Calculated properties

DFT (r2SCAN) predicts that SrMo2O5 [Cm] has a mass density of 6.23 g/cc, an E_hull (compound itself excluded from the hull) of 106 meV atom⁻¹, a crystal binding energy relative to isolated atoms of 5.81 eV per atom and a N(EF) of 0.18 per eV per atom.